DFT results

Compound, System, Functional, Remark, Log10 of the uptake rate on Ru(0001) over that on SiO2 (150 °C), Log10 of the uptake rate on Ru(0001) over that on SiO2 (250 °C), Log10 of the uptake rate on Ru(0001) over that on SiO2 (350 °C)
bare Ru(0001) versus amorphous SiO2 with 4.1 OH per nm², "initial uptake of tetrakis(dimethylamido)titanium after the inhibitor aniline (100 Pa; a layer with a one-molecule gap in each cell wherever it stays), precursor at 10 Pa", transition-state theory on rev-vdW-DF2//r2SCAN+rVV10 (no better than guessing on published processes), "this method missed its lab check on sticking probabilities; first steps on ideal surfaces, not a film's selectivity; one patch of a glass that a learned potential made; the slab has a lower form; this approach missed its lab check on selectivity; uptake on Ru(0001) may be too high; uptake on SiO2 may be too high", 0.0, 0.4, 1.8